Simulation summary

PtNbHfSe$_{6}$ (space group P3m1)
functional: r2SCAN+rVV10
electronic density of states near the Fermi level (within about 0.2 eV): 0.292 states/eV per atom

AlNaAsH (space group P6$_{3}$mc)
functional: HSE06
remark: without LO-TO splitting
highest-frequency Γ mode without LO–TO splitting: 1669 cm⁻¹

SrZrGe2O7 (space group C2)
functional: PBEsol
reciprocal of the direction-averaged inverse hole effective mass: 2.106 m0
G$_{VRH}$: 47.72 GPa
modulus of elasticity (Hill average): 125.7 GPa
ν$_{VRH}$: 0.317
v$_{L}$ (polycrystal): 6.120 km/s

NiCuSb (space group P4/nmm)
functional: HSEsol
atomic volume: 15 A^3/atom